[DFT (PBE)] SiC (I-4m2), In substituting for Si, under +0.5% of biaxial strain in the (001) plane, 1 in 16: lattice constant a = 3.112 Å, lattice constant c = 4.460 Å, mean distance from the doped site to its 4 nearest neighbours = 2.147 Å, change in volume per atom = 1.823 %